## trigonal YScAlN3 [P3m1, #156]
PBE0 results
calculated bandgap: 2.07 eV

## tetragonal Na2TaNbO6 [P4/mmm, #123], -1.5% biaxial strain in the (001) plane
PBEsol results
lattice strain perpendicular to the (001) planes: 0.503 %

## orthorhombic Cs2SnBr3I3 [Fmm2, #42], +2.25% biaxial strain in the (001) plane, other dimensions held
HSE06 results
calculated bandgap: 1.52 eV
observed: unstrained Cs2SnBr3I3 (cubic, Fm-3m): band gap 1.43 eV

## monoclinic TaNbO5 [Pm, #6], -1% biaxial strain in the (010) plane
PBE results
calculated bandgap: 1.69 eV

## theta-alumina
rigid-ion Morse (force field) results
softest optical mode frequency at q = 0 (negative if unstable): 179.8 cm-1

## trigonal Ti2Pt3Se10 [P-3m1, #164], -0.5% biaxial strain in the (11-20) plane
PBE+D3(BJ) results
unit-cell edge length a: 3.663 Å
length of lattice vector c: 26.25 Å
mass density: 7.976 g/cc
mean nearest-neighbor separation: 2.530 Å
shortest bond length from Ti to its first coordination sphere: 2.571 Å
longest Ti–X distance (X = first-shell neighbor): 2.593 Å

## monoclinic ScGa2In3N6 [Cm, #8]
HSEsol results
calculated min. direct gap: 1.867 eV

## rhombohedral NaFeO2 (sodium ferrite) [R-3m, #166]
PBEsol results
electronic DOS in a window of about ±0.2 eV centered on the Fermi energy: 0.801 states/eV per atom
Fermi velocity averaged over the Fermi surface: 0.524 10⁵ m/s
spin polarization around the Fermi energy: -100 %
maximum local spin moment: 0.933 μB
observed: NaFeO2 (β, Pna21): ordered moment 4.2 μB (for Fe, 290 K)

## GaTe (gallium telluride), free-standing 2D crystal, +4% uniaxial strain in its plane, at right angles to a shortest lattice vector
PBEsol results
average electron effective mass: 0.21 m0

## monoclinic ScIn3O6 [Cm, #8]
MACE-MPA-0 (machine-learned potential) results
softest optical mode frequency at q = 0 (negative if unstable): 36.78 cm-1

## hexagonal MgCuO2 [P-6m2, #187]
vdW-DF-cx results
volume: 11.1 Å³ per atom

## tetragonal Sr3HfTi2O9 [P4/mmm, #123]
PBE results
average electron effective mass: 0.65 m0

## monoclinic Hg2SSe [Cm, #8]
Stillinger-Weber (force field) results
softest optical mode frequency at q = 0 (negative if unstable): 48.65 cm-1

## LuMn4Al8 [I4/mmm]
PET-MAD-S 1.6 (machine-learned potential) results
volume: 14.1 Å³ per atom

## monoclinic Rb2Cr4O7 [Cm, #8]
PBE+U results
E_form: -2.04 eV/atom

## Sn3S5Se [P3m1], -1.5% biaxial strain in the (0001) plane
PBE+D3(BJ) results
volume: 22.6 Å³ per atom

## monoclinic MgCd2Zn3O6 [Cm, #8], +1.2% biaxial strain in the (100) plane
r²SCAN results
longest Cd–X distance (X = first-shell neighbor): 2.217 Å
lattice strain perpendicular to the (100) planes: -1.490 %

## Ti2SSe3, sheet
PBE results
IP: 6.00 eV

## trigonal Zn2PCl [P3m1, #156]
PBE+D3(BJ) results
Hill shear modulus: 14.24 GPa
Young's modulus (Voigt–Reuss–Hill average): 38.14 GPa
c11: 90.75 GPa
c12: 57.50 GPa
c13: 13.85 GPa
c33: 45.72 GPa

## monoclinic Ti5NbC3N3 [Cm, #8], -2.4% uniaxial strain along [100]
PBEsol results
volume: 9.7 Å³ per atom

## MgZnO2 [R-3m]
PBE results
directionally averaged hole effective mass (harmonic mean): 1.103 m0

## L10 MnGa [P4/mmm, #123]
r²SCAN results
volume: 13.6 Å³ per atom

## cubic K2CuBiBr6 [Fm-3m, #225], on the lattice of K2CuBiI6
PBE results
mean nearest-neighbor separation: 3.201 Å
avg. NN distance at the Br site (2 neighbors): 2.969 Å

## rhombohedral KLiTa2O6 [R3, #146]
MACE-MPA-0 (machine-learned potential) results
softest optical mode frequency at q = 0 (negative if unstable): 48.45 cm-1